Simulation summary

otherwise H-covered Si(001)-2×1, band of the Si-H stretch of SiH2 bonded to C and Ge (2 modes per cell) at the reacting site after the step SiH3CH3(g) → SiH2CH3* + H* (at the two atoms of one dimer (bare Ge and bare Ge)), 2.4 nm² cell
functional: r2SCAN+rVV10
remark: the product may have lower forms
average length of the stretching bonds: 1.488 Å
Cartesian harmonic force constant k coupling the two atoms along their bond: 16.3 eV/Å²

amorphous SiO₂ slab bearing 4.1 OH per square nanometer of surface, band of the symmetric N-C stretch of CH3 bonded to N (mixed with the rock of CH3 bonded to N; one mode per cell) at the reacting site after the step O-H* + SiMe3(NMe2) → O-SiMe2(NMe2)* + CH4, 1.5 nm² cell
functional: r2SCAN+rVV10
remark: one small patch, and a learned potential made the glass; the product may have lower forms
average length of the stretching bonds: 1.473 Å